Compound & Method & Remark & Result \\
\hline
SiO$_{2}$-MgO-Y$_{2}$O$_{3}$ glass (molar ratio 57:35.5:7.5) & a learned potential & - & mass density ρ$_{m}$ 2.989 g/cc; atomic number density 76.77 atoms/nm³; mean cation coordination number 4.631 \\
amorphous Si86Al14 oxynitride with 81% N & r²SCAN & a learned potential made the glass & static k value 8.16 \\
HfO$_{2}$-La$_{2}$O$_{3}$-Al$_{2}$O$_{3}$ glass (molar ratio 74.2:13.8:11.9) & r²SCAN+rVV10 & a learned potential made the glass & material density 7.572 g/cc; tensile modulus 116 GPa; mean cation coordination number 6.03; average distance between bonded atoms 2.163 Å; formation energy per atom -3.65 eV/atom \\
amorphous Sn45Zn26W18Ga11 oxide & r²SCAN with HSE06's shift & a learned potential made the glass & calculated Tauc optical gap 3.28 eV; RI at 633 nm 2.042 \\
Al$_{0.61}$B$_{0.39}$O$_{1.04}$N$_{0.31}$ glass & r²SCAN with HSE06's shift & a learned potential made the glass & calculated Tauc optical gap 5.52 eV; RI at 633 nm 1.707 \\
In$_{2}$O$_{3}$-SiO$_{2}$-SnO$_{2}$-Ga$_{2}$O$_{3}$ glass (molar ratio 34:34.7:26.4:4.9) & r²SCAN+rVV10 & a learned potential made the glass & material density 5.594 g/cc; tensile modulus 98.1 GPa; mean cation coordination number 5.18; average distance between bonded atoms 2.015 Å; formation energy per atom -2.10 eV/atom \\
Ge$_{44}$S$_{23}$Sb$_{21}$Se$_{12}$ glass & r²SCAN with HSE06's shift & a learned potential made the glass & RI at 1550 nm 4.197 \\
amorphous Hf77Al18Si5 oxide & r²SCAN with HSE06's shift & a learned potential made the glass & calculated Tauc optical gap 5.64 eV; RI at 633 nm 1.995 \\
In$_{2}$O$_{3}$-SnO$_{2}$-ZnO-HfO$_{2}$ glass (molar ratio 26.6:45.6:16.5:11.4) & r²SCAN with HSE06's shift & a learned potential made the glass & RI at 633 nm 2.075 \\
amorphous Ge16Se73Te11 & r²SCAN with HSE06's shift & a learned potential made the glass & RI at 1550 nm 2.678 \\
B$_{7}$N$_{34}$Si$_{59}$ glass (density 2.603 g/cm³) & r²SCAN with HSE06's shift & a learned potential made the glass; this method failed a lab check: refractive index & RI at 633 nm 3.193 \\
amorphous Si93O7 at 2.470 g/cm³ & r²SCAN+rVV10 & a learned potential made the glass & tensile modulus 120 GPa; average distance between bonded atoms 2.284 Å; formation energy per atom -0.0238 eV/atom; calculated pressure 3.8 GPa \\
Si$_{0.74}$Al$_{0.26}$O$_{0.99}$N$_{0.58}$ glass & r²SCAN & a learned potential made the glass & static k value 6.85 \\
amorphous As39S61 & r²SCAN+rVV10 & a learned potential made the glass & material density 3.074 g/cc; tensile modulus 13.9 GPa; average atomic coordination 2.39; average distance between bonded atoms 2.279 Å; formation energy per atom -0.0682 eV/atom \\
a-Si$_{0.8}$Al$_{0.2}$O$_{0.345}$N$_{1.036}$ & r²SCAN+rVV10 & a learned potential made the glass & material density 2.936 g/cc; tensile modulus 210 GPa; mean cation coordination number 4.02; average distance between bonded atoms 1.748 Å; formation energy per atom -1.54 eV/atom \\
ZnO-Ga$_{2}$O$_{3}$-In$_{2}$O$_{3}$ glass (21.3 mol% Ga$_{2}$O$_{3}$ and 20.6 mol% In$_{2}$O$_{3}$, balance ZnO) & r²SCAN with HSE06's shift & a learned potential made the glass & RI at 633 nm 2.042 \\
Si$_{0.83}$Mg$_{0.17}$O$_{1.67}$N$_{0.11}$ glass & r²SCAN & a learned potential made the glass & static k value 5.05 \\
Si$_{0.73}$H$_{0.27}$ glass (density 1.936 g/cm³) & r²SCAN & a learned potential made the glass & static k value 12.7 \\
Si$_{0.42}$Al$_{0.3}$La$_{0.28}$O$_{0.95}$N$_{0.51}$ glass & r²SCAN & a learned potential made the glass & static k value 12.6 \\
SiO$_{2}$-Al$_{2}$O$_{3}$-B$_{2}$O$_{3}$-TiO$_{2}$ glass (molar ratio 67.9:16.7:6.8:8.6) & r²SCAN with HSE06's shift & a learned potential made the glass & calculated Tauc optical gap 4.61 eV; RI at 633 nm 1.559 \\
ZrO$_{2}$-Al$_{2}$O$_{3}$-SiO$_{2}$ glass (molar ratio 71.6:13.6:14.8) & r²SCAN+rVV10 & a learned potential made the glass & material density 4.630 g/cc; tensile modulus 123 GPa; mean cation coordination number 5.76; average distance between bonded atoms 2.028 Å; formation energy per atom -3.46 eV/atom \\
amorphous Al50Sc50 oxide & r²SCAN+rVV10 & a learned potential made the glass & material density 3.457 g/cc; tensile modulus 129 GPa; mean cation coordination number 5.14; average distance between bonded atoms 1.973 Å; formation energy per atom -3.51 eV/atom \\
SnO$_{2}$-ZnO-WO$_{3}$ glass (molar ratio 49:37:14) & r²SCAN with HSE06's shift & a learned potential made the glass & calculated Tauc optical gap 3.04 eV; RI at 633 nm 2.049 \\
amorphous In18Se82 & r²SCAN+rVV10 & a learned potential made the glass & material density 4.790 g/cc; tensile modulus 19.4 GPa; average atomic coordination 2.74; average distance between bonded atoms 2.555 Å; formation energy per atom -0.184 eV/atom \\